## amorphous In-Zn oxide (In:Zn = 1:2), H atom (neighbours Zn at 1.83 Å (which has 4 O), In at 1.89 Å (5 O), In at 2.28 Å (5 O); nearest O at 2.41 and 2.48 Å) at interstitial H (charge -1; as H on metal; nearest metals Zn at 1.8 Å, In at 1.9 Å, In at 2.3 Å, Zn at 2.8 Å and Zn at 3.2 Å)
r²SCAN results
remark: such values missed their lab check, which had only other elements; a learned potential made the glass; usually not the lowest form at this charge; includes a lasting rearrangement of the glass
NQCC C_Q for ²H: -0.035 MHz
asymmetry parameter of the nuclear quadrupole interaction: 0.29

## α-Al2O3 [R-3c], Ca on Al's site next to Si on Al's site, charge +1, spin 1/2, about C1 symmetry, nucleus: Al with 6 O at 1.80 to 2.18 Å, 2.18 Å from the atom with the most spin
HSE06 results
remark: the isotropic part lacks core polarization
isotropic ²⁷Al HFCC: -23.5 MHz
²⁷Al anisotropic hyperfine constant b (A∥ = a + 2b): 0.47 MHz

## monoclinic hafnium oxide, Ti replacing Hf neighboring a N interstitial defect, net spin moment: 1 μB for charge -2, 0 μB for charge -3, metastable defect configuration for charge -2
HSE06 results
remark: one charge is never the lowest (negative U); the same atoms are lower as another defect
(2-/3-) thermodynamic transition level above the valence band edge: 2.85 eV
(2-/3-) thermodynamic transition level below the conduction band edge: 2.87 eV

## amorphous oxide with a metal composition of In:Ga:Zn = 4:1:1, O atom (bonded to 3 In and 1 Zn; 3.67 Å from the defect) at an O vacancy with one H 4.2 Å away (charge -1; as H on metal; the missing O was bonded to 1 In and 2 Ga; the metals nearest to the vacant site are Zn at 1.7 Å, In at 1.8 Å, In at 2.3 Å, In at 2.4 Å and Ga at 3.5 Å)
r²SCAN results
remark: such values missed their lab check; a learned potential made the glass; metals trap two of the electrons, and in HSE06 such forms are almost never as stable as charge +1
¹⁷O QCC (C_Q): 2.12 MHz
asymmetry parameter of the nuclear quadrupole interaction: 0.36

## reaction Ti(C6H6)2* → Ti(cyclo[CCHCHCHCHCH])(C6H6)* + H* on Si-terminated C54-TiSi2(111) precovered with 13.2 H per nm², A = 1.82 nm²
harmonic transition-state theory on RPBE//rev-vdW-DF2 results
remark: the surface itself rearranges; the layer rearranges into a lower form than its reference; the layer has a lower arrangement that the search missed; counts from the reactant's rearranged layer; the search may have missed a lower arrangement of the layer; may include a further rebuilding of the surface; may be too fast, as any rise to the separated fragments isn't counted; the reactant is unbound in this method, so this means little
lg(k_fwd/s⁻¹) at 200 °C: -0.2
lg(k_fwd/s⁻¹) at 300 °C: 2.0
lg(k_fwd/s⁻¹) at 400 °C: 3.5

## amorphous InGaZnO4, reaction In-O + HF → In-F + H-O of one molecule with one In-O bond, at one 2.1 Å bond picked for a low product, with the attacked In bonded to 5 O, and the leaving O to 2 In and 2 Zn at angles of 101°, 119° and 128° to the bond
rev-vdW-DF2 on r²SCAN+rVV10 geometries results
remark: the same calculation in r2SCAN+rVV10 missed its lab check on reaction energies; a learned potential made the glass; the search is unsure in glasses with a metal; the molecule falls apart with no barrier; the attacked bond doesn't fully break
E(product) − E(empty glass) − E(free molecule): -1.00 eV

## low-cristobalite SiO2(101) (single-silanol coverage: 4.9 nm⁻²), band of the antisymmetric C-H stretch of CH3 bonded to Si (6 modes per cell) at the reacting site before the step O-SiMe3* + Sn(NMe2)4 → O-Sn(NMe2)3* + SiMe3(NMe2) (earlier: SiMe3(NMe2) binds at O-H and loses NMe2 as HNMe2), simulation cell of 1.6 nm²
PBEsol results
remark: such values missed their lab check in r2SCAN+rVV10
intensity-weighted mean harmonic frequency: 3036 cm^-1

## amorphous In-Ga-Zn oxide (In:Ga:Zn = 1:1:4), Zn atom (bonded to 4 O at 1.92 to 2.08 Å), defect-free, quenched sample 6
r²SCAN with semicore states results
remark: such values missed their lab check; a learned potential made the glass
⁶⁷Zn NMR quadrupolar coupling parameter C_Q: 21.0 MHz

## individual Mn adatom on Cu(111) at +3% (tensile) in-plane biaxial strain
PBEsol results
remark: not checked against measurements
adatom migration barrier for hopping in the most favorable direction: 0.030 eV

## amorphous oxide with a metal composition of In:Ga:Zn = 1:3:2, Ga atom (bonded to 4 O; 3.57 Å from the defect) at an O vacancy holding two H (charge +2; as one H on metal and a hydroxyl; the missing O was bonded to 1 Ga and 3 Zn; nearest metals Zn at 1.8 Å, Zn at 1.9 Å, Ga at 2.2 Å, Zn at 2.9 Å and Ga at 3.3 Å)
HSE06 on r²SCAN geometries results
remark: such values missed their lab check; a learned potential made the glass; the sign means little, as η is near 1
C_Q(⁷¹Ga): -20.0 MHz

## amorphous oxide with a metal composition of In:Ga:Zn = 1:3:6, In atom (bonded to 5 O; 3.81 Å from the defect) at an O vacancy with one H 4.2 Å away (charge -1; as H on metal; the missing O was bonded to 1 Ga and 3 Zn; the metals nearest to the vacant site are Zn at 1.4 Å, Zn at 1.4 Å, Zn at 1.6 Å, Zn at 3.4 Å and Zn at 3.4 Å)
r²SCAN results
remark: not checked against measurements; a learned potential made the glass; metals trap two of the electrons, and in HSE06 such forms are almost never as stable as charge +1; without the cell's charged background, about 0.2 eV higher per unit of positive charge; with the core hole its sign may differ
initial-state indium 1s core-electron binding energy minus its mean value in the film without defects: -0.25 eV
ΔEB(In 1s, initial state) with respect to the same site in the defect-free cell: 0.05 eV

## stibnite antimony trisulfide [#62], Ni interstitial defect
r²SCAN+rVV10 results
remark: a lower state may be missing; this charge state isn't settled
Ni local moment for q = +3 (PAW sphere): 0.89 μ_B
Ni local moment for q = +1 (PAW sphere): 0.68 μ_B

## Bi3SbTe6 [#166], F replacing Te, ordered alloy, Wyckoff position 3a, coordinated by 6 Bi at an average distance of 3.26 Å
DD-RSH-CAM results
minimum F–Bi interatomic distance in charge state +1: 2.47 Å
distance of the F atom from the lattice site, charge +1: 1.24 Å
minimum F–Bi interatomic distance in charge state -1: 2.55 Å
distance of the F atom from the lattice site, charge -1: 1.34 Å

## W(cyclo[CCHCHCHCHCH])(ads) on tungsten (110)
r²SCAN+rVV10//rev-vdW-DF2 results
remark: the same calculation in rev-vdW-DF2 missed its lab check; an adsorbate's ring lies on the surface, and has nearly left its metal
formation energy E_f with respect to solid tungsten and gaseous CH4 and H2: 5.98 eV

## amorphous In-Ga oxide (In:Ga = 1:1), O atom (bonded to 2 In and 1 Ga; to 2 In and 2 Ga without the defect; 1.68 Å from the defect) at interstitial H (charge +1; as a hydroxyl; nearest metals Ga at 2.5 Å, In at 2.7 Å, In at 2.7 Å, Ga at 2.8 Å and In at 3.1 Å)
LAK on r²SCAN geometries results
remark: such values missed their lab check; a learned potential made the glass
¹⁷O QCC (C_Q): 3.02 MHz

## amorphous In-Ga-Zn oxide (In:Ga:Zn = 2:3:1), Ga atom (bonded to 5 O at 1.82 to 2.12 Å), defect-free, quenched sample 5
LAK on r²SCAN geometries results
remark: such values missed their lab check; a learned potential made the glass
C_Q(⁷¹Ga): -14.2 MHz

## the reaction Al(CH3)3Cl* → Al(CH3)3* + Cl* on Al-terminated D023-ZrAl3(110)
rev-vdW-DF2 results
remark: this method missed its lab check
Ea from the adsorbed reactant: 0.52 eV

## near-interface H interstitial in the nitrided SiO2/4H-SiC(11-20) stack, 4.9 Å from interface 2 in a-SiO2, bonded to 1 O for q = +1 and to 1 Si for q = -1
HSE06 results
remark: one site in one model; shallow levels aren't counted; its depth differs with its charge
stable charge state q at EF = EV (4H-SiC): 1 e
q at EF = E_CBM (4H-SiC): -1 e

## Ga2O3 in the amorphous state, O atom (bonded to 3 Ga; 2.73 Å from the defect) at an O vacancy holding two H (charge 0; as two H on metals; the missing O was bonded to 3 Ga; nearest metals Ga at 1.7 Å, Ga at 2.1 Å, Ga at 2.9 Å, Ga at 3.2 Å and Ga at 3.5 Å)
LAK on r²SCAN geometries results
remark: such values missed their lab check; a learned potential made the glass
¹⁷O QCC (C_Q): 6.05 MHz

## amorphous oxide with a metal composition of In:Ga:Zn = 2:1:3, O atom (bonded to 1 In, 1 Ga and 2 Zn at 1.84 to 2.54 Å), sample 3, generated by quenching, no defect introduced
LAK on r²SCAN geometries results
remark: such values missed their lab check; a learned potential made the glass
¹⁷O QCC (C_Q): 2.82 MHz

## Ni(PF3)4 adsorbed on the (010) surface of NiSi with mixed Ni/Si termination (lattice parameters b < a < c)
optB88-vdW//rev-vdW-DF2 results
remark: the same calculation in rev-vdW-DF2 missed its lab check on binding energies; the surface itself rearranges
harmonic-oscillator adsorption free energy at 10 Pa, 200 °C: 0.74 eV
harmonic-oscillator adsorption free energy at 10 Pa, 300 °C: 1.00 eV
harmonic-oscillator adsorption free energy at 10 Pa, 400 °C: 1.26 eV

## gas-phase dissociative ionization e⁻ + GaMe3(thf) → GaMe3⁺ + THF + 2 e⁻, thf: tetrahydrofuran
r²SCAN-D4//ωB97X-D3(BJ) results
remark: not checked against measurements
thermodynamic threshold energy at 0 K: 8.98 eV

## 3C-silicon carbide, Fe replacing Si, 3C polytype, charge -1, spin 5/2, about Td symmetry, nucleus: Fe with 4 C at 2.00 to 2.01 Å, part of the defect and with the most spin
DD-PBE0 on HSE06 geometries results
integrated spin magnetization in the atom's Voronoi volume: 3.807 electrons

## BiSbTe3 [P2/m], interstitial Mg, an ordered alloy
r²SCAN+rVV10 with HSE06 band edges results
remark: a further charge may be stable; a lower state may be missing; this method missed its lab check
max. stable charge state q: 2 e
lowest stable charge state: 0.00 e

## ditungsten nitride (W2N) [#141], freestanding 1.18-nm-thick (001)-oriented thin film, 18-layer slab, W termination on both surfaces, cleavage plane 0.14 Å above the next N plane, 300 K, transport along the lower-conductance in-plane ⟨100⟩ direction
PBEsol + non-self-consistent spin-orbit coupling on rescaled r²SCAN geometries results
remark: not checked against measurements
width-normalised ballistic conductance for a chemical potential shift of -0.2 eV: 8.41 G₀/nm
width-normalised ballistic conductance for a chemical potential shift of -0.1 eV: 8.17 G₀/nm
width-normalised ballistic conductance for a chemical potential shift of +0.1 eV: 7.20 G₀/nm
width-normalised ballistic conductance for a chemical potential shift of +0.2 eV: 7.64 G₀/nm

## substitutional Sc at the Mo site 4.6 Å below the Si-terminated (10-11) surface of hexagonal MoSi2
rev-vdW-DF2 results
vertical offset of Sc above the highest atoms of the clean substrate: -4.52 Å
off-site displacement of Sc: 0.05 Å
closest scandium–silicon contact distance: 2.58 Å
closest scandium–molybdenum contact distance: 3.14 Å
net Bader charge of Sc: 1.21 e
maximum host-atom displacement: 0.08 Å

## amorphous oxide with a metal composition of In:Ga:Zn = 3:2:1, Ga atom (bonded to 4 O; 3.87 Å from the defect) at an O vacancy (charge 0; the missing O was bonded to 1 In, 1 Ga and 1 Zn; nearest metals In at 1.8 Å, Ga at 2.5 Å, Zn at 2.6 Å, Zn at 2.7 Å and In at 3.3 Å)
r²SCAN results
remark: not checked against measurements; a learned potential made the glass; it may ionize in a larger cell; with the core hole its sign may differ
initial-state gallium 1s core-electron binding energy minus its mean value in the film without defects: -0.08 eV
ΔEB(Ga 1s, initial state) with respect to the same site in the defect-free cell: -0.03 eV

## one Au adatom on the Ru(0001) surface biaxially compressed by 1.5%
r²SCAN+rVV10 results
remark: the program warned about an electronic state
E(hcp) − E(fcc): -0.011 eV

## dimer-reconstructed Si(100)-(2×1) surface with each dimer atom capped by one F, etch step (*Si)SiF3 + Cl(g) → *Si• + SiClF3(g) (Cl• breaking the last Si-Si back bond; once the site has reacted with 2 F2), cell area 1.18 nm²
HSE06-D3(BJ)//r²SCAN+rVV10 with a CCSD(T) cluster correction results
remark: this method missed its lab check on barriers; a barrierless path may exist; its electronic state is in doubt; semilocal DFT tends to lower or remove radicals' barriers; without the halogen atom's spin-orbit coupling
transition-state energy vs. reactants at infinite separation: 0.38 eV

## β-Si3N4(0001) carrying 6.0 nm⁻² F and 6.0 nm⁻² NH, recoil ejection of SiF from the surface, kick 50° from the outward normal at a random open azimuth to the group SiF as a whole, which has 3 Si-N bonds to the surface and whose Si lies 1.28 Å below the highest atom, 1.50 nm² cell at 0 K
HSE06 on r²SCAN geometries results
remark: not checked against measurements
energy to remove a neutral SiF fragment to infinity without any relaxation: 13.37 eV

## amorphous InZnO_x (In/Zn = 1/1), In atom (bonded to 6 O; 3.96 Å from the defect) at interstitial H (charge -1; as H on metal; nearest metals Zn at 1.6 Å, Zn at 1.7 Å, In at 3.3 Å, Zn at 3.5 Å and In at 3.6 Å)
r²SCAN results
remark: such values missed their lab check, which had only other elements; a learned potential made the glass; usually not the lowest form at this charge
¹¹⁵In C_Q: -290 MHz
asymmetry parameter of the nuclear quadrupole interaction: 0.51

## C [Fd-3m], vanadium (V, which isn't a vacancy) on C's site, net spin 1 μB at charge 0 and 2 μB at charge -1
DD-r²SCAN results
remark: such values missed their lab check
photoluminescence linewidth at 0 K for recombination of a conduction-band electron with the defect in charge state 0: 0.17 eV
FWHM at 0 K of the luminescence from hole capture by a centre of charge -1: 0.16 eV